Computed values

At the hybrid DFT (HSE06) level, orthorhombic Sc3YO6 in Pmn2_1 shows a ΔE_mix vs. Pnma Sc2O3 and Pnma Y2O3 of 56.36 meV per atom.